Calculated properties

- zinc-blende AlAs [F-43m], Be substituting for Al, 1 in 27: AM05 (remark: doubtful: it includes the strain energy of another functional's geometry) substitution energy 1.43 eV
- AsIn$_3$P$_2$ [I$\bar{4}$m2], P$_\text{i}^{0}$, 30-atom supercell: PBE total spin magnetic moment of the cell 0.946 Bohr magnetons, maximum site-projected spin moment 0.146 Bohr magnetons
- HfN$_6$Nb$_3$Ta$_2$ [Cm]: PBE volume 11.0 Å³/atom
- NbAs [I41md], (110) surface, 4.9 Å film: MACE-MPA-0 (machine-learned potential) E$_{surf}$ 1.42 J m⁻²
- W4SeTe7 [Pm]: rev-vdW-DF2 lattice parameter a 6.070 Å, b 3.506 Å, lattice parameter c 14.03 Å
- O$_2$PbSn (11$\bar{2}$0) [R3m], 5.7 Å thin film: PBEsol (remark: doubtful: it includes the strain energy of another functional's geometry) E$_{surf}$ 0.18 J m⁻²
- BaO$_6$SrZr$_2$ [Pmn2$_1$]: SevenNet-l3i5 (machine-learned potential) heat of formation -3.23 eV per atom
- S$_3$SeW$_2$ [P3m1], I$_\text{Se}$, substituted fraction x = 1/4: r2SCAN (remark: doubtful: it includes the strain energy of another functional's geometry) substitution energy 2.40 eV
- Ge$_2$Si$_3$Sn (11$\bar{2}$0) [P3m1], H-passivated thin film, t = 4.0 Å: PBEsol surface formation energy with respect to the bulk and H$_2$ molecules 0.224 J m⁻²
- Cd2Zn3S5 [Cm]: LDA calculated largest energy gap near the Fermi level 1.041 eV, calculated E$_{LUMO}$ − E$_{HOMO}$ 1.041 eV
- Fe3Co [Cmmm], (010) surface, 7.9 Å film: PBEsol net spin moment 2.40 μ_B/atom
- FeNiSi$_4$ (11$\bar{2}$0) [R$\bar{3}$m], 5.7 Å thin film: PET-OMat-S (machine-learned potential) E$_{surf}$ 1.51 J m⁻²
- AuInSn2 [P4/mmm], (110) surface, 4.8 Å film: PBE (remark: doubtful) density of electronic states g(E) within roughly 0.2 eV on either side of the Fermi level 0.499 states/eV per atom
- InGa3Al2N6 [P-4m2], Pb substituting for In, 1 in 4: PBE+D3 calculated largest energy gap near the Fermi level 1.172 eV, calculated E$_{LUMO}$ − E$_{HOMO}$ 0.000 eV
- Ba$_2$O$_6$TaTi [P4/mmm], O$_\text{i}^{0}$, 30-atom simulation cell, with respect to the elemental phases: PBE (remark: doubtful: it includes the strain energy of another functional's geometry) formation energy -0.47 eV
- In4AlAs5 [I-4m2], (100) surface, 4.3 Å film: PBEsol E$_{vac}$ − E$_{VBM}$ 5.15 eV
- pseudobrookite MgO$_5$Ti$_2$ (001), 5.0 Å thin film: PBEsol E$_{surf}$ 1.36 J m⁻²
- Ni [Fm-3m], (111) surface, 16.3 Å film: WC density of electronic states g(E) within roughly 0.2 eV on either side of the Fermi level 1.767 states/eV per atom, spin polarization ratio near the Fermi energy -79.83 %, maximum site-projected spin moment 0.708 Bohr magnetons
- As$_3$GaIn$_2$ (100) [Imm2], 8.4 Å thin film: PBE (remark: doubtful: it includes the strain energy of another functional's geometry) E$_{surf}$ 0.44 J m⁻²
- CGeSi$_2$ (11$\bar{2}$0) [R3m], 6.7 Å thin film: LDA density of electronic states g(E) within roughly 0.2 eV on either side of the Fermi level 0.315 states/eV per atom
- Al$_2$GaO$_6$Sc [R3], Sn$_\text{Ga}$, substituted fraction x = 1/4: LDA (remark: doubtful) substitution energy 3.04 eV
- CrLiSSe [R3m]: PBE volume 17.3 Å³/atom
- B$_2$Co$_3$Ni [Cmmm]: r2SCAN density of electronic states g(E) within roughly 0.4 eV on either side of the Fermi level 0.670 states/eV per atom, spin polarization ratio near the Fermi energy -53.61 %, maximum site-projected spin moment 1.516 Bohr magnetons
- GeSiO4 [Cmmm], (010) surface, 6.2 Å film: PBE E$_{vac}$ − E$_{VBM}$ 7.96 eV
- InN (10$\bar{1}$0), 12.3 Å thin film: TPSS E$_{vac}$ − E$_{VBM}$ 4.99 eV
- C$_3$Hf$_2$Ti (001) [I4/mmm], 13.5 Å thin film: r²SCAN+rVV10 E$_{surf}$ 2.00 J m⁻²
- MgO$_2$Zn [P3m1], Br$_\text{O}$ (site 6 of 6), substituted fraction x = 1/18: PBEsol (remark: doubtful) substitution energy 3.16 eV
- Ag$_4$AlCu$_3$ [Pmm2]: LDA+SOC density of electronic states g(E) within roughly 0.4 eV on either side of the Fermi level 0.292 states/eV per atom
- MgPtScSi [P6$_3$mc]: MACE-MPA-0 (machine-learned potential) volume 17.5 Å³/atom
- orthorhombic PW (001), 12.5 Å thin film: r²SCAN+rVV10 workfunction 4.96 eV
- Ga$_4$Ti$_5$ [P6$_3$/mcm], Pb$_\text{Ga}$ (9-fold site), substituted fraction x = 1/16: PBEsol substitution energy 0.77 eV
- MoN$_2$Ta (11$\bar{2}$0) [P3m1], 4.6 Å thin film: r2SCAN calculated band-gap energy 0.00 eV